Simulation summary

formula	symmetry	case	functional	remark	surface energy [J/m²]
CoPd (10$\bar{1}$0) surface	R$\bar{3}$m, no. 166	t$_{film}$ = 3.8 Å	DFT (PBEsol)	-	2.11
IrPdGe (100) surface	P4/nmm, no. 129	t$_{film}$ = 7.8 Å	PET-MAD-S 1.6 (machine-learned potential)	-	1.57
PtNi$_{2}$CuAl$_{6}$ (11$\bar{2}$0) surface	P3m1, no. 156	t$_{film}$ = 6.1 Å	PET-OMat-S (machine-learned potential)	-	1.40
In$_{3}$PSb$_{2}$ (11$\bar{2}$0) surface	P3m1, no. 156	t$_{film}$ = 6.7 Å	DFT (PBEsol)	-	0.47
rock-salt AgCl (001) surface	-	t$_{film}$ = 10.9 Å	SevenNet-l3i5 (machine-learned potential)	-	0.11
In$_{6}$PN$_{5}$ (10$\bar{1}$0) surface	P31m, no. 157	t$_{film}$ = 10.9 Å	DFT-LDA	doubtful: it includes the strain energy of another functional's geometry	1.43
LiBC (11$\bar{2}$0) surface	P6$_{3}$/mmc, no. 194	t$_{film}$ = 8.2 Å	PET-OMAD-S (machine-learned potential)	-	2.97
BaNi2As2	C2/m	(001) surface, 11.9 Å film	DFT (PBE)	-	0.59
VMnP (100) surface	P4/nmm, no. 129	t$_{film}$ = 3.5 Å	PET-OMat-S (machine-learned potential)	-	2.15
BaSi	Cmcm	(001) surface, 16.4 Å film	DFT-LDA	-	0.75
PbSbO$_{2}$Br (100) surface	I4mm, no. 107	t$_{film}$ = 7.9 Å	MACE-MPA-0 (machine-learned potential)	-	0.29
WGe2	I4/mmm	(100) surface, 8.3 Å film	r2SCAN meta-GGA	-	2.04
Na$_{4}$IrO$_{4}$ (001) surface	I4/m, no. 87	t$_{film}$ = 9.4 Å	SevenNet-l3i5 (machine-learned potential)	-	0.42
Cs$_{2}$HfS$_{3}$ (010) surface	P2$_{1}$/m, no. 11	t$_{film}$ = 5.8 Å	DFT (PBEsol)	-	0.32
L12 TiZn$_{3}$ (111) surface	Pm$\bar{3}$m, no. 221	t$_{film}$ = 11.1 Å	DFT (PBE)	doubtful: it includes the strain energy of another functional's geometry	1.51
K2RhF6	P-3m1	(10-10) surface, 9.9 Å film	DFT (PBEsol)	-	0.20
Cd2SSe	Pmn21	(100) surface, 6.3 Å film	MACE-MPA-0 (machine-learned potential)	-	0.32
FeNiB$_{2}$ (010) surface	Amm2, no. 38	t$_{film}$ = 5.8 Å	CHGNet 0.3.0 (machine-learned potential)	-	1.57
PbSn$_{3}$O$_{8}$ (010) surface	Cmmm, no. 65	t$_{film}$ = 3.4 Å	SevenNet-0 (machine-learned potential)	-	0.99
Cu$_{2}$As (100) surface	P4/nmm, no. 129	t$_{film}$ = 5.6 Å	DFT (PBE)	doubtful: it includes the strain energy of another functional's geometry	0.80
AuSe (010) surface	C2/m, no. 12	t$_{film}$ = 7.5 Å	DFT (PBE)	doubtful: it includes the strain energy of another functional's geometry	0.68
sudburyite (PdSb)	-	(11$\bar{2}$0) facet, t$_{film}$ = 4.1 Å	PET-OMAD-S (machine-learned potential)	-	0.73
GaSb (110) surface	-	t$_{film}$ = 12.8 Å	DFT-LDA	-	0.66
ZrTi$_{2}$N$_{3}$ (10$\bar{1}$0) surface	P$\bar{3}$m1, no. 164	t$_{film}$ = 5.4 Å	SevenNet-0 (machine-learned potential)	-	2.23